First-principles data

r²SCAN run on CdI2-type Cl₂Ti in P3̄m1, No. 164 (remark: it relaxed far from the starting structure) finished: spin moment at the Ti site = 1.48 μB
GGA-PBE run on C14 Laves phase Cr₂Ti finished: spin moment at the Ti site = 0.00 μB, spin moment at the Cr site = 0.00 μB
r2SCAN+D4 run on Na₂OSb₂Ti₂ in I4/mmm, No. 139 finished: spin moment at the Ti site = 0.52 μB
PBE+D3 run on Mn₂Ti in P6₃/mmc, No. 194 finished: spin moment at the Ti site = 0.00 μB, spin moment at the Mn site = 0.00 μB
rev-vdW-DF2 run on half-Heusler NiSbTi finished: spin moment at the Ti site = 0.00 μB
r2SCAN+D3 run on spinel LiO₄Ti₂ in Fd3̄m, No. 227 finished: spin moment at the Ti site = 0.20 μB
LDA run on B2 NiTi in Pm3̄m, No. 221 finished: spin moment at the Ti site = 0.00 μB, spin moment at the Ni site = 0.00 μB
r2SCAN0 run on BrOTi in Pmmn, No. 59 finished: spin moment at the Ti site = 0.69 μB